Simulation summary

Task: estimate the DFT (PBEsol) result for Ag2Ba2CaS4 (space group C2/m, no. 12).
Answer: energy of formation -1.47 eV per atom

Task: estimate the r2SCAN+SOC result for La3Pt3InGa2 (space group Amm2).
Answer: energy of formation -1.09 eV per atom